Simulation summary

MACE-MPA-0 (machine-learned potential) gives NiCo₄Gd in Cmmm a VRH shear modulus G of 61.04 GPa, a VRH-averaged elastic modulus E of 161.8 GPa, a highest Γ-point phonon frequency of the simulation cell of 276.6 1/cm, an excess enthalpy over a mechanical mixture of P6/mmm GdNi₅ and P6/mmm GdCo₅ of 13.92 meV per atom, an isotropic Poisson ratio (VRH) of 0.326 and a longitudinal wave speed cL in a polycrystal of 5.128 km/s. rev-vdW-DF2 predicts that a sheet of 3R-WS2 in R3m (2 layers) (remark: doubtful) has an electron affinity (EA) of 4.08 eV.